At the r2SCAN+rVV10 level, C₁₄H₁₆MnN₂O₆ in P2₁/c shows a shear modulus of 7.0 GPa, a Young's modulus of 18.9 GPa, a Poisson ratio of 0.34, a density of 1.69 g/cm³, a hydrostatic bulk modulus of 16.4 GPa and a universal anisotropy index of 1.8.

At the r2SCAN+rVV10 level, C₁₄H₁₈Cl₂CrN₂ in P1̄ shows a net magnetic moment of 0.11 μB/atom.

According to r2SCAN, GaIr₂TiCa in I4̄m2 has a colour CIELAB (L*) of 75, a colour CIELAB (a*) of 0.00, a colour CIELAB (b*) of -3 and a colour CIELAB (C*) of 3.

According to r2SCAN, PdHoSb in F4̄3m (remark: 4f levels left out) has a calculated least direct gap of 1.11 eV, a calculated band gap with spin-orbit coupling of 0.22 eV and a calculated least direct gap with spin-orbit coupling of 1.01 eV.